{"formula": "Co3B2O6 kotoite", "xc": "a test of r2SCAN+U's magnetic order (no splitting calculated)", "HSE06 mean altermagnetic band splitting [eV]": 0.000}
{"formula": "tetragonal NaCsH2", "sg": "P4/nmm", "xc": "r2SCAN", "mass per unit volume [g cm⁻³]": 2.91, "E_hull (compound itself excluded from the hull) [meV atom⁻¹]": 2, "cohesive energy of the solid [eV/atom]": 1.88}
{"formula": "EuCuScTe3", "sg": "Cmcm", "xc": "r2SCAN+rVV10", "mass per unit volume [g cm⁻³]": 6.65, "E_hull (compound itself excluded from the hull) [meV atom⁻¹]": -7, "cohesive energy of the solid [eV/atom]": 4.33}
{"formula": "orthorhombic Au2Gd", "sg": "Pnma", "xc": "r2SCAN", "formation enthalpy [eV/atom]": -0.78}
{"formula": "Eu2ReH7", "sg": "Fmm2", "xc": "r2SCAN+U, with Eu²⁺ and U = 5 eV", "position of the lowest unoccupied 4f level (r2SCAN+U) [eV]": 9.9, "highest filled 4f level in r2SCAN+U [eV]": -0.6}
{"formula": "tetragonal BiLaBa2O6", "sg": "I4/m", "xc": "r2SCAN", "formation enthalpy [eV/atom]": -2.60}
{"formula": "rhombohedral ZrCaO3", "sg": "R3c", "xc": "r2SCAN", "formation enthalpy [eV/atom]": -3.58, "experiment": "ZrCaO3 (Pnma): formation enthalpy = -1765.2 kJ/mol (298 K)"}
{"formula": "tetragonal Mn2OCl2", "sg": "I-4m2", "xc": "r2SCAN+U", "atomic volume [Å3/atom]": 20.9}